DFT-r2SCAN gives Ba4Mo2SO7 in C2/m an average O nearest-neighbor distance of 2.066 angstrom and an average S nearest-neighbor distance of 2.275 angstrom.